Simulation summary

formula, system, functional, remark, result
"As dangling-bond centre with one As, one Ga and one In neighbour near the interface of Al₂O₃ and As-terminated In₀.₅Ga₀.₅As(001)", "1.4 Å into the In0.5Ga0.5As from interface 2, the lower As-terminated (001) face of In0.5Ga0.5As against Al2O3, total charge 0, reaction: As-H + H2O → As-OH + H2", HISS, one path at one site in one model; an end point may not be fully relaxed; may include a change elsewhere in the stack; the path dips below its start; not checked against measurements, reaction energy (negative = exothermic) 1.44 eV
Sb-doped 2H-MoSe₂ (P63/mmc) with 2.08% of Se sites substituted (6.7×10²⁰ cm⁻³), "bulk layered crystal, periodic array of neutral dopants, at the undoped r2SCAN+rVV10 lattice, no spin-orbit coupling", r2SCAN on r2SCAN+rVV10 geometries, not checked against measurements, number of free holes per dopant atom 1